Computed values

HBr adsorbed on bare WC(0001), ending in W, coverage 1.14 per nm², intact; r2SCAN+rVV10 (remark: at best metastable, as a reacted form is lower in r2SCAN+rVV10); shortest bond length between an Br atom of the adsorbate and an W atom of the surface 2.76 Å; largest adsorption-induced change in Br-H bond length 0.028 Å